{"formula": "tetragonal Mn-Fe-Ni compound Mn3Fe3Ni4", "sg": "P4/mmm", "case": "+3.6% uniaxial strain along [110]", "xc": "DFT-PBEsol", "remark": "doubtful", "magnetic moment [μB/atom]": 0.98}
{"formula": "monoclinic lanthanum yttrium lutetium oxide La2YLuO6", "sg": "Pm", "xc": "DFT-PBE", "calculated smallest direct gap [eV]": 4.308}